Within DFT-HSE06, the (11-20) surface of InGaP2 (space group R-3m) (9.9 Å film) is found to have a ⟨dNN⟩ of 2.323 Å, a distance between the top and bottom atomic planes of the slab of 8.813 Å and a shortest interatomic distance of 2.175 Å. A (101)-oriented surface of tetragonal Rh₅Cu (space group #123) (10.4 Å thick) was studied in DFT-r2SCAN, where its ⟨dNN⟩ equals 2.588 Å, its distance between the top and bottom atomic planes of the slab equals 9.339 Å and its shortest interatomic distance equals 2.537 Å. The (001) surface of Ca3TaN3 (space group Cmcm) (7.6 Å film) was studied in DFT-HSE06, where its ⟨dNN⟩ equals 2.149 Å, its distance between the top and bottom atomic planes of the slab equals 5.340 Å and its shortest interatomic distance equals 1.925 Å. Within DFT-r2SCAN, a (112̄0)-oriented surface of rhombohedral MgZr₂N (space group #160) (6.5 Å thick) is found to have a ⟨dNN⟩ of 2.342 Å, a distance between the top and bottom atomic planes of the slab of 4.935 Å and a shortest interatomic distance of 2.058 Å.